DFT results

According to r2SCAN, an O atom (neighbours Ga at 1.92 Å (which has 4 O), Zn at 1.96 Å (4 O), In at 2.09 Å (5 O); 1.95 Å from the defect) at an O vacancy (charge +1; the missing O was bonded to 1 In, 2 Ga and 1 Zn; nearest metals Ga at 1.7 Å, Zn at 1.9 Å, In at 2.5 Å, Ga at 2.7 Å and Ga at 3.0 Å) in amorphous phase of In-Ga-Zn-O with 1:3:6 cation stoichiometry (remark: not checked against measurements; a learned potential made the glass; it may ionize in a larger cell; this form is never the stable one in HSE06) has an isotropic ¹⁷O hyperfine coupling of -100 MHz, a principal ¹⁷O hyperfine value (smallest in size) of -93.0 MHz, a principal ¹⁷O hyperfine value (middle in size) of -94.0 MHz and a principal ¹⁷O hyperfine value (largest in size) of -114 MHz.
According to detailed balance with unit sticking on r²SCAN+rVV10//rev-vdW-DF2, BH3* on Mo(111) (remark: the same calculation in rev-vdW-DF2 missed its lab check on binding energies) has a log10 of the desorption rate constant in s⁻¹ (200 °C) of -16.3, a log10 of the desorption rate constant in s⁻¹ (300 °C) of -10.5 and a log10 of the desorption rate constant in s⁻¹ (400 °C) of -6.5.
At the B2GP-PLYP-D3(BJ)//ωB97X-D3(BJ) level, gaseous ZrCl(OH) (name: chloro(hydroxo)zirconium) (remark: not checked against measurements) shows an anion vertical detachment energy of 1.05 eV.
According to r²SCAN+rVV10, the etch step Cl2(g) → Cl (on a further H) + Cl (on the site's own Si and its neighbour Si), with the surface's Si-Si (the named bond) and Si-H parted, which frees HCl (the first reaction of Cl2 near the Si-Si chain bond of (*Si)(*SiH)SiCl2; once the site has reacted with 1 HCl) on slab of Si(110) whose top-layer atoms are each capped with one H (A_cell = 1.25 nm²) has a change in the cell's outward dipole (at the transition state, from the surface before the step) of -0.32 e Å, a Hirshfeld charge of the reacting Si atom (at the transition state) of 0.20 e and a change in the cell's outward dipole (with the products adsorbed, from the surface before the step) of -0.31 e Å.
According to r²SCAN ΔSCF on r²SCAN+rVV10 geometries, a C atom (bonded to 3 H and Si; one of 3 alike) of intact adsorbed SiHMe3 on clean (111) surface of copper (adsorbate coverage of 1.14 per nm²) (remark: not checked against measurements) has an initial-state part of the C 1s shift (relative to C bonded to 3 H and Si in gaseous SiHMe3, after adding the adsorbate-free surface's work function) of 1.09 eV.
At the ωB97M-V//ωB97X-D3(BJ) level, the formation of MoBr3 and CH3Br from MoBr4 and CH3 via gas-phase abstraction shows a Eckart tunneling factor at the highest transition state (100 °C) of 1.1, a Eckart tunneling factor at the highest transition state (200 °C) of 1.1, a Eckart tunneling factor at the highest transition state (300 °C) of 1 and a Eckart tunneling factor at the highest transition state (400 °C) of 1.
According to ωB97M-V//ωB97X-D3(BJ), the electron-impact fragmentation of TaI5 gas into the cation TaI4⁺ and the atomic anion I⁻ (remark: not checked against measurements) has a thermochemical threshold energy at 0 K of 5.63 eV.
According to LDA, wurtzite Al0.67Sc0.33N with Be on 8.33% of the cation sites and O on 8.33% of the anion sites (stress-free, one quasi-random Al28Sc16Be4N44O4 cell, single domain) (remark: the same calculation in r2SCAN+rVV10 missed its lab check; functionals disagree widely) has a piezoelectric constant d33,f of a clamped film (along c) of 32.48 pm/V.
According to HSE06 ΔSCF on r²SCAN+rVV10 geometries, a C atom (bonded to 3 H and O) of intact adsorbed MeOH on bare Ge(100), with buckled dimers (p(2×2)) (coverage 0.78 per nm²) (remark: not checked against measurements; less sure, as electrons probably drifted into a level that the hole pulls down) has a core-level C 1s binding-energy shift (relative to C bonded to 3 H and O in gaseous MeOH) of -0.76 eV.
According to HSE06 on r²SCAN geometries, a Ga atom (neighbours O at 1.81, 1.84 and 1.92 Å; H at 1.63 Å; nearest metal Zn at 2.95 Å; 1.63 Å from the defect) at an O vacancy holding one H (charge +1; as H on metal; the missing O was bonded to 2 Ga and 1 Zn; nearest metals Zn at 2.0 Å, Ga at 2.5 Å, Ga at 3.3 Å, In at 3.6 Å and In at 3.7 Å) in a-InGaZnO4 at a low density of 4.75 g/cm³ (remark: such values missed their lab check; a learned potential made the glass; includes a lasting rearrangement of the glass) has a quadrupole coupling C_Q of ⁷¹Ga of -20.4 MHz and a field-gradient asymmetry η of 0.80.
According to transition-state theory with Eckart tunneling on ωB97M-V//ωB97X-D3(BJ), the gas-phase reaction Ru(cyclo[CHCHCHCHN])(EtCp) + Si(OH)4 → Ru(OSi(OH)3)(EtCp) + cyclo[CHCHCHCHNH] (second reactant: a molecular model of a silanol, in a model with no Si-H; surface modeled: silica) (remark: not checked against measurements) has a log10 of the reaction probability per collision (100 °C, high-pressure limit) of -18.7, a log10 of the reaction probability per collision (200 °C, high-pressure limit) of -16.1, a log10 of the reaction probability per collision (300 °C, high-pressure limit) of -14.4 and a log10 of the reaction probability per collision (400 °C, high-pressure limit) of -13.2.
At the r2SCAN level, an aluminum interstitial defect in ZrO2 (zirconium(IV) oxide) (space group Pca21) shows a Bader charge of the Al atom (defect charge +3) of 2.58 e, a Bader charge of the Al atom (defect charge +1) of 1.98 e, a Bader charge of the Al atom (defect charge 0) of 2.02 e and a Bader charge of the Al atom (defect charge -1) of 2.06 e.
At the r2SCAN level, an O atom (bonded to 3 In and 1 Zn at 1.94 to 2.24 Å) in amorphous indium-zinc oxide (2:1 In:Zn) (undefected host, quenched structure no. 2) (remark: such values missed their lab check; a learned potential made the glass) shows a quadrupole coupling C_Q of ¹⁷O of -1.70 MHz and a field-gradient asymmetry η of 0.60.
At the r2SCAN level, an O atom (bonded to 2 In and 1 Ga at 1.83 to 2.11 Å) in amorphous phase of In-Ga-Zn-O with 3:2:1 cation stoichiometry (undefected host, quenched structure no. 1) (remark: such values missed their lab check; a learned potential made the glass; the sign means little, as η is near 1) shows a quadrupole coupling C_Q of ¹⁷O of -4.27 MHz and a field-gradient asymmetry η of 0.92.
According to r²SCAN+rVV10, the reaction Ge-S + HF → Ge-F + H-S of one molecule with one Ge-S bond in amorphous GeS2 (at one 2.35 Å bond picked for a low transition state, with the attacked Ge bonded to 2 S, and the leaving S to 2 Ge at an angle of 83° to the bond) (remark: a learned potential made the glass; the attacked bond doesn't fully break) has a zero-point correction to the transition-state energy (relative to the free gas and the empty glass) of -0.05 eV and a zero-point correction to the reaction energy (from the free gas and the empty glass) of 0.02 eV.
According to RPBE//rev-vdW-DF2, the elementary step CH3CH2CH2CH* → CH3CH2CH2C* + H* at the Ni/Si-terminated (111) surface of NiSi has an activation barrier from the adsorbed reactant of 1.22 eV.